Al1 B5 N3 P3 [#38]
functional: PBE+D3(BJ)
theoretical direct gap Eg,dir: 0.535 eV

HfZrO4 [Pmmn]
functional: GGA-PBE
theoretical direct gap Eg,dir: 4.190 eV

8H-ZnS
functional: r²SCAN
theoretical direct gap Eg,dir: 2.749 eV
measured: band gap 3.83 eV (8H)

CuAu-ordered GaAlN2 [P-4m2]
functional: DFT-LDA
theoretical direct gap Eg,dir: 2.969 eV